Simulation summary

TaW (space group P2/m) / EAM (force field) / mean atomic volume 16.8 A^3/atom